Simulation summary

With GGA-PBE, we obtain for a (111) film of Pt3Zn (about 9 Å thick) a D(E) averaged from about 0.2 eV below to about 0.2 eV above EF of 0.970 states/eV per atom.